Simulation summary

Q: What does rev-vdW-DF2 give for the band of the C-H stretch of CH3 bonded to N (the 3rd highest in wavenumber of 3 such; 6 modes per cell) at the reacting site after the step O-H* + Hf(NMe2)4 → O-Hf(NMe2)3* + HNMe2 on MgO(111) bearing 13.1 bridging OH per nm² (0.9 nm² supercell) (remark: such values missed their lab check in r2SCAN+rVV10; the product may have lower forms)?
A: The intensity-weighted average harmonic wavenumber is 2783 1/cm.

Q: What does RPBE at r2SCAN's lattice give for a native O interstitial (O_i) in A-type lanthanum oxide (charge 0, at a 6-fold site of O, Ci but nearly C2h symmetry, local vibrational mode: the only one, mainly a stretch of O-O) (remark: its lab check passed, but had no case like this)?
A: The harmonic frequency ω is 894 1/cm.